Simulation summary

formula; symmetry; functional; remark; energy of mixing from TaPt2Ni and VPt2Ni in the I-4m2 structure [meV/atom]
TaV3Pt8Ni4; I222; N12; doubtful: it includes the strain energy of another functional's geometry; 6.418